DFT results

We ran r²SCAN on an unrelaxed geometry taken from a crystal on gaseous FePb2(hfac)6 (from the crystal with space group P-1, 1 formula unit per primitive cell, an ordered model of a disordered crystal) and found that its energy of the S = 1 state relative to the S = 2 state is 82 kJ/mol and its energy of the S = 0 state relative to the S = 2 state is 134 kJ/mol.
When the reaction OH* + N2H4 → NHNH2* + H2O (surface group's replacement) on hydroxylated wurtzite ZnO(0001), with 5.6 bridging OH per nm² (1.08 nm² cell) is calculated with RPBE//r²SCAN+rVV10 (remark: not checked against measurements; a more strongly bound state lies off this path; the polar slab has an unscreened field), the adsorption energy before reaction (negative if bound) is -0.71 eV.
When the pre-reactive complex for gas-phase ligand exchange between NiCl2 and AlH(CH3)2 to form NiHCl and Al(CH3)2Cl (triplet spin state) is calculated with r²SCAN-D4//ωB97X-D3(BJ) (remark: not checked against measurements), the enthalpy at 298 K relative to the separated reactants is -123.2 kJ/mol.
We ran r2SCAN on an O atom (bonded to 4 In; 2.77 Å from the defect) at an O vacancy with one H 2.7 Å away (charge -1; as H on metal; the missing O was bonded to 3 In; the metals nearest to the vacant site are Ga at 1.6 Å, In at 2.1 Å, In at 2.1 Å, In at 2.2 Å and In at 3.9 Å) in a-InGaZnO (In:Ga:Zn = 10:1:1) (remark: not checked against measurements; a learned potential made the glass; it may ionize in a larger cell; metals trap two of the electrons, and in HSE06 such forms are almost never as stable as charge +1; without the cell's charged background, about 0.2 eV higher per unit of positive charge; with the core hole its sign may differ) and found that its initial-state O 1s binding-energy shift (relative to its element's mean in the defect-free film) is 0.07 eV and its initial-state O 1s binding-energy shift (relative to the same atom without the defect) is -0.19 eV.
We ran transition-state theory on rev-vdW-DF2//r²SCAN+rVV10 on the reaction N-Zr(NEtMe)3* + NH3 + NH3 → N-Zr(NH2)(NEtMe)2* + HNEtMe + NH3 (co-reactant's ligand exchange; following N-H* + Zr(NEtMe)4 → N-Zr(NEtMe)3* + HNEtMe; the grafted Zr is bonded to one NH and one NH2 of the surface) on (0001) surface of β-Si3N4 covered with NH2 (6.0 nm⁻²) and NH (6.0 nm⁻²) (lateral cell size 1.50 nm²) (remark: r2SCAN+rVV10 missed its lab check on barriers; a higher saddle may lie on the way) and found that its log10 of the rate constant of crossing the barrier in s⁻¹ (from the adsorbed state, 100 °C) is -2.7, its log10 of the rate constant of crossing the barrier in s⁻¹ (from the adsorbed state, 200 °C) is 0.3, its log10 of the rate constant of crossing the barrier in s⁻¹ (from the adsorbed state, 300 °C) is 2.2 and its log10 of the rate constant of crossing the barrier in s⁻¹ (from the adsorbed state, 400 °C) is 3.6.
We ran r2SCAN on N on O's site next to Sn on Ga's site in InGaZnO4 (P2/m) (with its cations ordered, on the O site with 2 Ga + 2 Zn neighbours at a mean 2.03 Å, net spin 1 μB at charge +1 and 0 μB at charge 0, in a metastable form at charge 0) (remark: such energies were too low in their lab check) and found that its vertical emission energy if radiative (electron capture at charge +1) is 0.30 eV and its vertical photoionization energy (hole release from charge +1) is 1.49 eV.
We ran PBE0-D4//rev-vdW-DF2 on solid C6H18AsCl2NSi2 (SMILES C[Si](C)(C)N([As](Cl)Cl)[Si](C)(C)C) (molecular crystal, sp. gr. P-1, Z(primitive) = 2) (remark: the same calculation in rev-vdW-DF2 missed its lab check on differences between like compounds; melting and decomposition are ignored) and found that its log10 of the vapor pressure in Pa (25 °C) is 1.0, its log10 of the vapor pressure in Pa (50 °C) is 2.2, its log10 of the vapor pressure in Pa (100 °C) is 4.0, its log10 of the vapor pressure in Pa (150 °C) is 5.3 and its sublimation temperature at a vapor pressure of 1 Torr is 322 K.
We ran RPBE on rescaled rev-vdW-DF2 geometries on an interstitial B atom beneath the Al3Ti(110) surface with Al termination (1.4 B/nm², most stable site at a depth of 2.15–5 Å) (remark: the same calculation in rev-vdW-DF2 missed its lab check on pure metals) and found that its absorption energy (B taken from gaseous BH3 minus 3/2 H2, negative if exothermic) is 0.07 eV and its energy relative to B on the surface is -0.44 eV.